Compound & Symmetry & Case & Method & Remark & Result \\
\hline
Ge2 Te3 (112̄0) surface & R3̄m, #166 & film 4.1 angstroms in thickness & DFT (PBEsol) & - & D(E) averaged from about 0.2 eV below to about 0.2 eV above EF 0.589 states/eV per atom \\
Au4 Ni1 (101) surface & I4/m, #87 & film 10.0 angstroms in thickness & r2SCAN meta-GGA & - & D(E) averaged from about 0.2 eV below to about 0.2 eV above EF 0.554 states/eV per atom \\
IrRh2Pt & P4/mmm & - & DFT (PBEsol) & - & D(E) averaged from about 0.2 eV below to about 0.2 eV above EF 1.063 states/eV per atom; ⟨vF⟩ 4.787 10⁵ m/s; Voigt–Reuss–Hill shear modulus 168.9 GPa; Young's modulus E in the Hill approximation 429.8 GPa; elastic stiffness coefficient c11 585.9 GPa; elastic stiffness coefficient c12 148.5 GPa \\
ordered Zr₀.₅Ti₀.₅Si₂ (010) surface & P1̄, #2 & film 10.0 angstroms in thickness & OFR2 & - & D(E) averaged from about 0.2 eV below to about 0.2 eV above EF 0.507 states/eV per atom \\
Ag1 Ga1 La1 Sc1 (110) surface & F4̄3m, #216 & film 7.6 angstroms in thickness & HISS & - & D(E) averaged from about 0.2 eV below to about 0.2 eV above EF 0.625 states/eV per atom \\
Au1 Mg6 Zn1 (100) surface & I4/mmm, #139 & film 6.8 angstroms in thickness & r2SCAN meta-GGA & - & D(E) averaged from about 0.2 eV below to about 0.2 eV above EF 0.358 states/eV per atom \\
Sc3HfSn2C2 & P3m1 & - & r2SCAN meta-GGA & - & D(E) averaged from about 0.2 eV below to about 0.2 eV above EF 0.323 states/eV per atom \\
ThRh2B2C & I4/mmm & (100) surface, 3.8 Å film & MS-B86bl & doubtful & D(E) averaged from about 0.2 eV below to about 0.2 eV above EF 0.401 states/eV per atom \\
Ag1 Pd2 W1 (110) surface & P4/mmm, #123 & film 5.9 angstroms in thickness & DFT (PBEsol) & - & D(E) averaged from about 0.2 eV below to about 0.2 eV above EF 0.516 states/eV per atom \\
Co1 Mn3 (110) surface & Fm3̄m, #225 & film 6.0 angstroms in thickness & r²SCAN+rVV10 & - & D(E) averaged from about 0.2 eV below to about 0.2 eV above EF 0.494 states/eV per atom; largest on-site spin moment 4.123 μ_B \\
Mn3 Pt1 (311) surface & Pm3̄m, #221 & film 6.5 angstroms in thickness & DFT (PBEsol) & doubtful & D(E) averaged from about 0.2 eV below to about 0.2 eV above EF 1.131 states/eV per atom; spin polarization near EF -10.09 %; largest on-site spin moment 3.710 μ_B \\
Ag5 Ba1 Zn2 & Immm, #71 & - & BLYP & - & D(E) averaged from about 0.2 eV below to about 0.2 eV above EF 0.403 states/eV per atom \\
C2 N1 Ta4 (112̄0) surface & R3̄m, #166 & film 4.7 angstroms in thickness & BEEF-vdW & - & D(E) averaged from about 0.2 eV below to about 0.2 eV above EF 0.582 states/eV per atom \\
Mo1 S3 Se1 V1 & Cm, #8 & atomically thin sheet, 2-layer & DFT-LDA & - & D(E) averaged from about 0.2 eV below to about 0.2 eV above EF 0.549 states/eV per atom \\
Nb2O2F3 & C2/c & (001) surface, 5.4 Å film & r²SCAN+rVV10 & - & D(E) averaged from about 0.2 eV below to about 0.2 eV above EF 0.345 states/eV per atom \\
Bi2 P1 Ti6 & P6̄2m, #189 & - & DFT (PBEsol) & - & D(E) averaged from about 0.2 eV below to about 0.2 eV above EF 0.925 states/eV per atom; Voigt–Reuss–Hill shear modulus 48.27 GPa; Young's modulus E in the Hill approximation 127.5 GPa; elastic stiffness coefficient c11 179.2 GPa; elastic stiffness coefficient c12 90.03 GPa; elastic stiffness coefficient c13 95.92 GPa \\
Co2 Hf1 Sc1 (110) surface & P4/mmm, #123 & film 4.4 angstroms in thickness & PBEsol+SOC & - & D(E) averaged from about 0.2 eV below to about 0.2 eV above EF 1.008 states/eV per atom; largest on-site spin moment 0.024 μ_B \\
Ba3 Ga2 Pd2 (010) surface & Immm, #71 & film 9.8 angstroms in thickness & DFT (PBEsol) & - & D(E) averaged from about 0.2 eV below to about 0.2 eV above EF 0.715 states/eV per atom \\
CaNi2Ga2 & P4/nmm & (100) surface, 8.2 Å film & DFT (PBEsol) & - & D(E) averaged from about 0.2 eV below to about 0.2 eV above EF 0.569 states/eV per atom \\
Fe9Ge & C2/m & (010) surface, 4.0 Å film & HSE12s & - & D(E) averaged from about 0.2 eV below to about 0.2 eV above EF 0.258 states/eV per atom; spin polarization near EF 5.25 %; largest on-site spin moment 3.397 μ_B \\
Ca1 Cu2 P2 & P4/nmm, #129 & - & DFT (PBEsol) & - & D(E) averaged from about 0.2 eV below to about 0.2 eV above EF 0.291 states/eV per atom \\
Li2CdGe & Fm-3m & (110) surface, 4.5 Å film & DFT-LDA & - & D(E) averaged from about 0.2 eV below to about 0.2 eV above EF 0.322 states/eV per atom \\
ordered InP₀.₂As₀.₈ (100) surface & I4/mmm, #139 & film 4.0 angstroms in thickness & r2SCAN meta-GGA & - & D(E) averaged from about 0.2 eV below to about 0.2 eV above EF 0.275 states/eV per atom \\
Ge2 Hf1 Ni2 (100) surface & P4/nmm, #129 & film 5.6 angstroms in thickness & DFT-LDA & - & D(E) averaged from about 0.2 eV below to about 0.2 eV above EF 0.753 states/eV per atom \\
Cu1 Sn4 & P4/nbm, #125 & - & DFT (PBEsol) & - & D(E) averaged from about 0.2 eV below to about 0.2 eV above EF 0.423 states/eV per atom \\
Co5 Ni1 Rh2 (112̄0) surface & R3m, #160 & film 5.1 angstroms in thickness & r2SCAN meta-GGA & - & D(E) averaged from about 0.2 eV below to about 0.2 eV above EF 0.873 states/eV per atom; spin polarization near EF -59.69 %; largest on-site spin moment 2.139 μ_B \\
Fe1 Ni2 Rh1 (100) surface & I4/mmm, #139 & film 7.1 angstroms in thickness & r2SCAN meta-GGA & - & D(E) averaged from about 0.2 eV below to about 0.2 eV above EF 0.673 states/eV per atom; spin polarization near EF -51.25 %; largest on-site spin moment 3.362 μ_B \\
Co2 Ga3 Ni1 (110) surface & P4/mmm, #123 & film 7.9 angstroms in thickness & r2SCAN meta-GGA & - & D(E) averaged from about 0.2 eV below to about 0.2 eV above EF 0.420 states/eV per atom; spin polarization near EF -27.71 %; largest on-site spin moment 1.242 μ_B \\
Cu3 Ni2 Pt1 (010) surface & Cm, #8 & film 6.5 angstroms in thickness & DFT (PBEsol) & - & D(E) averaged from about 0.2 eV below to about 0.2 eV above EF 1.060 states/eV per atom; spin polarization near EF -46.47 %; largest on-site spin moment 0.558 μ_B \\
Ag1 Bi1 Mg1 (110) surface & F4̄3m, #216 & film 16.4 angstroms in thickness & MVS & - & D(E) averaged from about 0.2 eV below to about 0.2 eV above EF 0.127 states/eV per atom \\
Pd3In & Pmmn & (100) surface, 4.6 Å film & r²SCAN+SOC & - & D(E) averaged from about 0.2 eV below to about 0.2 eV above EF 0.543 states/eV per atom \\
Ir1 Pd1 Si2 (110) surface & P2₁/m, #11 & film 8.8 angstroms in thickness & HSE06 hybrid DFT & - & D(E) averaged from about 0.2 eV below to about 0.2 eV above EF 0.306 states/eV per atom \\